Crystal; System; Theory; Remark; ΔE_ads relative to the clean surface (positive = weaker adsorption) [eV]
CH3 adsorbed on Ru(10-15) precovered with 2,3-dimethylbutadiene at 1.2 molecules per nm²; 1.69 nm² cell, dmbd: 2,3-dimethylbutadiene; optB88-vdW//rev-vdW-DF2; "the same calculation in rev-vdW-DF2 missed its lab check on clean surfaces; the clean surface's cell may differ in width"; -0.02
SiH3 on the Si-terminated (112) surface of tetragonal WSi2 bearing 4.8 CH3 species per nm²; periodic surface cell of 1.24 square nanometres; RPBE//rev-vdW-DF2; "the same calculation in rev-vdW-DF2 missed its lab check on clean surfaces; an adsorbed state may be short-lived"; 1.25